Simulation summary

Compound	Symmetry	Case	Theory	¹⁷O isotropic hyperfine coupling constant [MHz]	¹⁷O dipolar hyperfine coupling T (A∥ = a_iso + 2T) [MHz]	¹⁷O NQCC [MHz]	Asymmetry parameter η	Spin density integrated over the atom's Voronoi cell [electrons]	net s-electron spin within the atom's projector augmented-wave sphere [electrons]
quartz (silica)	P3221, no. 154	B on the Si site neighboring an O-site vacancy, charge 0, spin 1/2, about C1 symmetry, nucleus: O with 2 Si at 1.61 to 1.62 Å, 1.62 Å from the atom with the most spin, the higher in isotropic coupling's size of 2 such	DFT-HSE06	-91.6	-8.05	-5.48	0.13	0.057	0.010